{"compound": "amorphous SiOCN with 11% H (modelled as Si40O40N18C10H14)", "system": "one triplet O2 molecule, at one cell's lowest site, centred 3.26 Å from the nearest atom of the undisturbed glass, closest contact O to H 2.99 Å", "method": "r²SCAN on r²SCAN+rVV10 geometries", "remark": "not checked against measurements; the glass is a bond-switching model; the search can miss sites where the gas takes an electron or reacts", "gas insertion energy E_ins (w.r.t. the free gas, negative for binding) [eV]": -0.12}
{"compound": "Mo₃Si", "space_group": "Pm-3n", "system": "point defect Oᵢ, ground-state configuration, O adjacent to 1 Si and 3 Mo, O₂ gas as the O reservoir", "method": "DFT-r2SCAN", "remark": "not checked against measurements", "energy of solution ΔE_sol (ZPE not included) [eV]": 0.59, "dissolution energy including zero-point vibrational energy [eV]": 0.65}
{"compound": "an extra Ti atom in amorphous Ru80P20", "system": "relaxed from the largest voids, mean over sites", "method": "DFT-r2SCAN", "remark": "not checked against measurements; a learned potential made the glass", "solution energy referenced to bulk Ti [eV]": -1.12}
{"compound": "TaN", "space_group": "P-6m2", "system": "F trapped at a vacancy of Ta, F next to 2 Ta and 4 N, including the vacancy's formation, F taken from HF with release of H2, removed Ta referred to the pure element", "method": "r²SCAN+rVV10 on rescaled r²SCAN geometries", "remark": "not checked against measurements", "energy of solution ΔE_sol (ZPE not included) [eV]": 4.00, "solution energy including r2SCAN zero-point energy [eV]": 3.98}
{"compound": "IrAl", "space_group": "Pm-3m", "system": "N bound to the Ir vacancy, N adjacent to 4 Al and 1 Ir, including the cost of creating the Ir vacancy, relative to gas-phase N₂ and pure iridium", "method": "DFT-r2SCAN", "remark": "not checked against measurements; the real crystal is probably full of vacancies, unlike this ideal one", "energy of solution ΔE_sol (ZPE not included) [eV]": 1.52, "dissolution energy including zero-point vibrational energy [eV]": 1.55}
{"compound": "interstitial Ir in amorphous Al₂O₃", "system": "defect charge +1, E_F at mid-gap, mean over cells (lowest-energy site in each)", "method": "HSE06 on r²SCAN geometries", "remark": "not checked against measurements; a learned potential made the glass; the glass settled further in some cells", "E_sol (ref. free Ir atom) [eV]": -2.91}
{"compound": "organosilicate glass (SiCOH) with CH3/Si = 1/3 (Si₃₀C₁₀O₅₅H₃₀ model)", "system": "one N2 molecule, lowest-energy interstitial site of one cell, centre 2.64 Å from the nearest pristine host atom, shortest contact with the host N···H 2.83 Å", "method": "PBE0-D3(BJ) on r²SCAN+rVV10 geometries", "remark": "not checked against measurements; the glass is a bond-switching model", "gas insertion energy E_ins (w.r.t. the free gas, negative for binding) [eV]": -0.23}
{"compound": "Ni2Si", "space_group": "Pnma", "system": "interstitial C, most stable site, C next to 2 Si and 4 Ni, C taken from CH4 with release of H2", "method": "DFT-r2SCAN", "remark": "not checked against measurements", "energy of solution ΔE_sol (ZPE not included) [eV]": 4.15, "dissolution energy including zero-point vibrational energy [eV]": 3.60}